Simulation summary

AgHfTa (P4/nmm)
functional: HSE12s
electronic density of states near the Fermi level (within about 0.4 eV): 0.704 states/eV per atom

BLaNi3Pd (P6/mmm), neutral lanthanum monovacancy (VLa) (6-fold site), relative to the pure elements, supercell of 36 atoms
functional: r2SCAN+rVV10+SOC
remark: doubtful: it includes the strain energy of another functional's geometry
E_form: 3.70 eV